[PBEsol + non-self-consistent spin-orbit coupling on rescaled r2SCAN geometries] iridium (Fm-3m, #225), free-standing [111] nanowire (d = 0.81 nm), 24 atoms per repeat, 300 K, current along the wire (remark: not checked against measurements; functionals differ widely on its moments; the k-mesh may miscount a channel): ballistic conductance = 2.01 G₀, ballistic conductance per cross-sectional area = 0.306 ×10¹⁵ S/m², ratio to the bulk's ballistic conductance per area = 0.167, ratio to the bulk's conductivity (at the same constant relaxation time) = 0.0167
[PBEsol + non-self-consistent spin-orbit coupling on rescaled r2SCAN geometries] PtAl (P2_13, #198), free-standing [100] nanowire (d = 0.87 nm), 20 atoms per repeat, as Al10Pt10, 300 K, current along the wire (remark: not checked against measurements): ballistic conductance (Fermi level shifted by -0.2 eV) = 2.52 G₀, ballistic conductance (Fermi level shifted by -0.1 eV) = 2.98 G₀, ballistic conductance (Fermi level shifted by +0.1 eV) = 2.56 G₀, ballistic conductance (Fermi level shifted by +0.2 eV) = 2.23 G₀